Calculated properties

## baddeleyite-type HfO2, nearest-neighbor S(O)–Sc(Hf) pair
PBE0 results
remark: a level of S_O–Sc_Hf may be missing
pairing energy (S(O)^4+ + Sc(Hf)^- ⇌ (S(O)–Sc(Hf))^3+, positive = bound): 1.48 eV
pairing energy (S(O)^2+ + Sc(Hf)^- ⇌ (S(O)–Sc(Hf))^+, positive = bound): 1.00 eV
pairing energy (S(O)^0 + Sc(Hf)^- ⇌ (S(O)–Sc(Hf))^-, positive = bound): 0.33 eV